{"compound": "Ga₂O₃ in the amorphous phase", "system": "Ga atom (bonded to 4 O; to 5 O without the defect; 3.94 Å from the defect) at an O vacancy with one H 3.0 Å away (charge -1; as H on metal; the missing O was bonded to 3 Ga; the metals nearest to the vacant site are Ga at 1.0 Å, Ga at 1.8 Å, Ga at 2.5 Å, Ga at 3.0 Å and Ga at 3.2 Å)", "method": "LAK on r2SCAN geometries", "remark": "such values missed their lab check; a learned potential made the glass; metals trap two of the electrons; includes a lasting rearrangement of the glass", "⁷¹Ga quadrupole coupling C_Q (eQV_zz/h) [MHz]": 15.7}
{"compound": "amorphous GaZnO_x (Ga/Zn = 5/1)", "system": "Ga atom (bonded to 5 O; 3.96 Å from the defect) at an O vacancy with one H 2.2 Å away (charge -1; as H on metal; the missing O was bonded to 2 Ga and 1 Zn; the metals nearest to the vacant site are Ga at 1.6 Å, Ga at 1.7 Å, Zn at 2.4 Å, Ga at 3.0 Å and Ga at 3.1 Å)", "method": "LAK on r2SCAN geometries", "remark": "such values missed their lab check; a learned potential made the glass; metals trap two of the electrons", "⁷¹Ga quadrupole coupling C_Q (eQV_zz/h) [MHz]": 5.4}
{"compound": "amorphous GaZnO_x (Ga/Zn = 2/1)", "system": "Ga atom (bonded to 4 O; 2.75 Å from the defect) at interstitial H (charge +1; as a hydroxyl; nearest metals Zn at 2.3 Å, Ga at 2.4 Å, Zn at 2.5 Å, Ga at 2.7 Å and Ga at 3.2 Å)", "method": "r²SCAN", "remark": "such values missed their lab check; a learned potential made the glass; includes a lasting rearrangement of the glass", "⁷¹Ga quadrupole coupling C_Q (eQV_zz/h) [MHz]": -17.3, "quadrupole asymmetry parameter η": 0.62}
{"compound": "amorphous InGaO_x (In/Ga = 1/5)", "system": "Ga atom (bonded to 6 O; to 5 O without the defect; 2.62 Å from the defect) at an O vacancy holding two H (charge +2; as one H on metal and a hydroxyl; the missing O was bonded to 1 In and 2 Ga; nearest metals Ga at 1.8 Å, Ga at 1.9 Å, In at 2.5 Å, Ga at 3.2 Å and Ga at 3.6 Å)", "method": "LAK on r2SCAN geometries", "remark": "such values missed their lab check; a learned potential made the glass", "⁷¹Ga quadrupole coupling C_Q (eQV_zz/h) [MHz]": 14.5}